DFT results

non-crystalline In-Ga oxide of metal composition In:Ga = 1:5, Ga atom (neighbours O at 1.84, 1.85 and 1.88 Å; H at 1.66 Å; nearest metal Ga at 3.10 Å; 1.66 Å from the defect) at an O vacancy holding one H (charge +1; as H on metal; the missing O was bonded to 3 Ga; nearest metals Ga at 1.7 Å, Ga at 2.1 Å, Ga at 2.2 Å, Ga at 3.4 Å and Ga at 3.6 Å)
functional: HSE06 on r²SCAN geometries
remark: such values missed their lab check; a learned potential made the glass; the structure isn't a minimum in HSE06
⁷¹Ga quadrupole coupling constant (C_Q): -16.9 MHz
electric field gradient asymmetry parameter: 0.68

amorphous 1:4:1 indium-gallium-zinc oxide, Ga atom (bonded to 5 O at 1.87 to 2.13 Å), defect-free quenched configuration #5
functional: LAK on r²SCAN geometries
remark: such values missed their lab check; a learned potential made the glass
⁷¹Ga quadrupole coupling constant (C_Q): -13.3 MHz

amorphous Ga-Zn oxide (Ga:Zn = 5:1), Ga atom (bonded to 5 O; 3.70 Å from the defect) at an O vacancy holding one H (charge -1; as H on metal; the missing O was bonded to 2 Ga and 1 Zn; nearest metals Ga at 1.6 Å, Ga at 1.6 Å, Zn at 2.3 Å, Ga at 2.9 Å and Ga at 3.1 Å)
functional: DFT-r2SCAN
remark: such values missed their lab check; a learned potential made the glass; metals trap two of the electrons; the sign means little, as η is near 1
⁷¹Ga quadrupole coupling constant (C_Q): 9.0 MHz
electric field gradient asymmetry parameter: 1

non-crystalline Ga-Zn oxide of metal composition Ga:Zn = 2:1, Ga atom (bonded to 4 O; 2.99 Å from the defect) at an O vacancy holding one H (charge -1; as H on metal; the missing O was bonded to 2 Ga and 1 Zn; nearest metals Zn at 1.8 Å, Ga at 1.8 Å, Ga at 2.4 Å, Ga at 3.0 Å and Ga at 3.2 Å)
functional: HSE06 on r²SCAN geometries
remark: such values missed their lab check; a learned potential made the glass; it may ionize in a larger cell; metals trap two of the electrons
⁷¹Ga quadrupole coupling constant (C_Q): 14.4 MHz